Simulation summary

When trigonal MgTi2N (P-3m1) is calculated with r²SCAN, the density is 3.82 g/cm³, the cohesive energy is 4.99 eV/atom and the states at Fermi level is 0.505 per eV per atom.
When monoclinic Ca3Mg5F16 (P2_1/c) is calculated with r²SCAN+rVV10, the density is 3.20 g/cm³, the energy above competing phases is 45 meV/atom and the cohesive energy is 5.23 eV/atom.
We ran r²SCAN on chalcopyrite BeSiAs2 (I-42d) and found that its density is 4.10 g/cm³, its energy above competing phases is -118 meV/atom and its cohesive energy is 3.85 eV/atom.
We ran r²SCAN on YMnB2 (Pnma) and found that its density is 5.51 g/cm³, its energy above competing phases is 46 meV/atom, its cohesive energy is 5.40 eV/atom and its states at Fermi level is 0.08 per eV per atom.